Crystal & Space group & Functional & Remark & Relative energy vs. the 2H polytype [meV per atom] \\
\hline
1T-TaS2 & P-3m1 & optB88-vdW & doubtful: it includes the strain energy of another functional's geometry & 15.06 \\
ReTe2 & Pa-3 & TPSS & doubtful: it includes the strain energy of another functional's geometry & 64.52 \\